Calculated properties

InGaZnO4 quenched into the amorphous state at 3 K ps⁻¹, In atom (bonded to 6 O; to 5 O without the defect; 2.66 Å from the defect) at interstitial H (charge +1; as a hydroxyl; nearest metals Zn at 2.3 Å, In at 2.7 Å, In at 2.7 Å, In at 2.8 Å and Zn at 3.0 Å) by r2SCAN meta-GGA (remark: such values missed their lab check, which had only other elements; a learned potential made the glass) -> quadrupole coupling C_Q of ¹¹⁵In 171 MHz, field-gradient asymmetry η 0.78
amorphous In-Ga oxide (In:Ga = 3:1), In atom (bonded to 5 O at 2.07 to 2.23 Å), defect-free, quenched sample 4 by LAK on r2SCAN geometries (remark: such values missed their lab check, which had only other elements; a learned potential made the glass) -> quadrupole coupling C_Q of ¹¹⁵In 132 MHz